Simulation summary

According to harmonic transition-state theory on r2SCAN+rVV10//rev-vdW-DF2, the reaction Si3H8* → SiH3SiH2* + SiH3* on Co/Si-terminated CoSi(100) precovered with 3.4 CO per nm² (1.17 nm² cell) (remark: the same calculation in rev-vdW-DF2 missed its lab check on clean surfaces' barriers; it may split as it lands; the barrier may be too low, as DFT didn't follow the whole path; the slab's lower magnetic state isn't used) has a log10 k_f(200 °C) in s⁻¹ of 5.0, a log10 k_f(300 °C) in s⁻¹ of 6.4 and a log10 k_f(400 °C) in s⁻¹ of 7.4. At the HSE06 on r2SCAN geometries level, a Ga atom (with a share of the trapped electrons; neighbours O at 1.85, 1.90 and 1.92 Å; nearest metal Ga at 2.44 Å; 1.75 Å from the defect) at an O vacancy (charge 0; the missing O was bonded to 1 In and 2 Ga; nearest metals Ga at 1.6 Å, Ga at 1.8 Å, In at 2.5 Å, Ga at 3.0 Å and Zn at 3.2 Å) in a-InGaZnO (In:Ga:Zn = 1:3:2) (remark: such values missed their lab check; a learned potential made the glass; the sign means little, as η is near 1) shows a NQCC C_Q for Ga-71 of -20.5 MHz and an EFG asymmetry parameter η of 0.95. According to r2SCAN + T-matrix, sodium on the gallium site (Na_Ga) in β-gallium oxide (octahedrally coordinated Ga site, q = -2) (remark: not checked against measurements; the defect's scattering is probably a little low; a charged defect's resonance can depend on the cell's size) has a lowest-lying phonon scattering resonance frequency, phase-shift derived, sharp or broad of 5.3 THz. According to LC-ωPBE-D3(BJ)/SMD//B3LYP-D4, the aqueous hydrolysis of the Si–H bond of Si(OSiH₃)(SiH₃)₂–H with the help of H₃PO₄ (Si native oxide model cluster) (with 3 extra explicit water molecules and 1 M etchant, via an associative route) (remark: this method missed its lab check; in ωB97M-V/SMD it lies below a neighboring minimum, so is no barrier from that side) has a TS2 free energy vs. free reactants (2 H transfers, 25 °C) of 82.9 kJ mol⁻¹. At the rev-vdW-DF2 level, Rh(C₂H₄)₂(acac) adsorbed on Rh(111) precovered with 15.9 Zn per nm² (1.57 nm² cell, acac: acetylacetonate) (remark: this method missed its lab check on clean surfaces; it may split as it lands; it binds differently on the clean surface) shows a coverage-induced change in adsorption energy from the clean surface (positive if weaker) of 1.67 eV. According to PBEsol on HSE06 geometries, a hydrogen–zinc defect pair (Hᵢ–Zn_Al) in 2H-aluminum nitride (charge +1, spin 1/2, about Cs symmetry, nucleus: N with 3 Al at 1.86 to 1.90 Å and 1 Zn at 1.89 Å, 3.35 Å from the atom with the most spin, mean of 2 alike) has a ¹⁴N isotropic hyperfine coupling constant of 1.65 MHz, a ¹⁴N anisotropic hyperfine constant b (A∥ = a + 2b) of 5.10 MHz, an e²Qq/h (¹⁴N) of 1.31 MHz and a spin density integrated over the atom's Voronoi cell of 0.102 electrons. According to DFT (r2SCAN), Zr on Sc's site in cubic Sc2O3 (Ia-3) (on the Sc site with 6 O neighbours at a mean 2.12 Å, net spin 1 μB at charge 0 and 0 μB at charge -1) (remark: one charge is never the lowest (negative U); from an extrapolated curve; such barriers missed their lab check, and real ones can be far lower) has a Marcus barrier height for electron trapping at the defect with charge 0 of 0.18 eV. According to DFT-PBEsol, the band of the rock of NH2 bonded to Hf and Si (one mode per cell) at the reacting site after the step N-H* + Hf(NEtMe)4 → N-Hf(NEtMe)3* + HNEtMe on α-cristobalite SiO₂(101) surface with 4.9 NH₂/nm² (1.6 nm² per periodic cell) (remark: not checked against measurements; one of several forms of this termination; the product may have lower forms; less sure, as it couples to atoms that were held; rough, from few k-points) has an in-plane infrared intensity I_x + I_y per cell of 16 km/mol. According to rev-vdW-DF2//r2SCAN+rVV10, the clean C(100)-(2×1) surface of diamond, with symmetric dimers, after uptake of 15.8 Cl atoms/nm² (1.01 nm² slab cell) (remark: a rebuilt layer, which a real surface needn't reach; r2SCAN+rVV10 missed its lab check on level shifts; r2SCAN+rVV10's magnetism here may be an artefact) has a vacuum level shift relative to the unmodified surface, referenced to the electrostatic potential deep in the slab of -0.09 eV. At the DFT (r2SCAN) level, (101̄0) cleavage through a layer of substitutional P on N sites in tantalum nitride (P6̄m2, no. 187) (WC structure type, 2.95 P/nm² = 1 per 4 primitive 2D cells, no net cell charge, interplanar spacing at the cut 1.70 Å, terminations N and Ta on the two faces) (remark: r2SCAN probably overstates the clean faces' magnetism; the guest affects this cut only indirectly) shows a cohesive stress at a rigid separation of 2.2 Å of 2.35 GPa. According to PBEsol ΔSCF on r2SCAN geometries, a lithium–arsenic defect pair (Li_Ga–As_N) in wurtzite gallium nitride (charge -2, atom: Li with 4 N at 2.00 to 2.59 Å, 1 As at 2.26 Å and 3 Ga at 2.73 Å, part of the defect) (remark: such values missed their lab check, which had only other elements) has a Li 1s core-level shift with respect to Li_Ga in the -2 charge state of 0.18 eV. At the DFT (r2SCAN) level, an O atom (bonded to 3 Ga; 2.84 Å from the defect) at an O vacancy (charge +2; the missing O was bonded to 3 Ga; nearest metals Ga at 1.9 Å, Ga at 2.1 Å, Ga at 2.4 Å, Ga at 3.1 Å and In at 3.3 Å) in a-InGaO (In:Ga = 1:2) (remark: such values missed their lab check; a learned potential made the glass) shows a ¹⁷O quadrupolar coupling constant C_Q of 6.42 MHz and an EFG asymmetry parameter η of 0.09. At the RPBE + harmonic transition-state theory on rescaled r2SCAN geometries and vibrations level, Cl migration by the interstitial mechanism in RuO2 (P42/mnm) (at rest Cl takes a site of O and pushes that atom out, in the fastest direction, along [001], under 1 bar of Cl2, as if the solution stayed dilute and no compound formed) (remark: not checked against measurements; run without spin, though r2SCAN would give the crystal moments; one saddle of the network is mostly a move of host atoms, with an assumed prefactor; an unconverged hop may be higher; reaching this path from the most stable site may cost more) shows a common logarithm of the permeability coefficient in atoms per metre per second at 100 °C of -68.7, a common logarithm of the permeability coefficient in atoms per metre per second at 400 °C of -30.4 and a common logarithm of the permeability coefficient in atoms per metre per second at 800 °C of -12.5. At the ωB97M-V/SMD//B3LYP-D4 level, Si-O bond breaking by H₃PO₄ in the water-solvated Si(CH₃)(OH)₂-OSiH₃ cluster model of a low-permittivity organosilicate (with 6 extra explicit water molecules and 1 M etchant, via an associative route) (remark: this method missed its lab check) shows an in vacuo electronic energy contribution to the free energy of activation at 25 °C of -18.0 kJ mol⁻¹, a continuum solvation term of the activation Gibbs energy ΔG‡ at 25 °C of 22.7 kJ mol⁻¹, a ΔZPE term of the free-energy barrier ΔG‡ at 25 °C of 6.2 kJ mol⁻¹, a thermal enthalpy term in the activation free energy at 25 °C of -2.6 kJ mol⁻¹ and a -TΔS term in the Gibbs free energy barrier at 25 °C of 61.3 kJ mol⁻¹. At the transition-state theory on r2SCAN+rVV10 level, an isolated W adatom on one Pd layer pseudomorphic with Cu(100) (remark: not checked against measurements; a lower site may have been missed; the adatom is metastable, as it's lower once it enters or rearranges the surface; the adatom is partly embedded, or the surface buckles under it; probably depends on the cell's size; the added element's arrangement is assumed; the prefactor is assumed, and may be tenfold off) shows a k_hop per path along the easiest direction (T = 25 °C) of 360000 s⁻¹, a k_hop per path along the easiest direction (T = 100 °C) of 1.3e+07 s⁻¹, a k_hop per path along the easiest direction (T = 250 °C) of 8.2e+08 s⁻¹ and a k_hop per path along the easiest direction (T = 400 °C) of 8.8e+09 s⁻¹. According to PBE0-D3(BJ)/SMD//B3LYP-D4, F⁻ attack on Si(OH)₂F-OH with Si–O bond breaking in aqueous medium (with 3 extra explicit water molecules and 1 M etchant, via an associative route) (remark: this method missed its lab check) has a free energy of the pre-reaction complex with respect to the isolated reactants at 25 °C of -2.6 kJ mol⁻¹, a free energy ΔG of the reaction intermediate referenced to infinitely separated reactants (adduct, 25 °C) of 5.9 kJ mol⁻¹ and a G(product complex) − G(separated reactants) at 25 °C of 14.8 kJ mol⁻¹.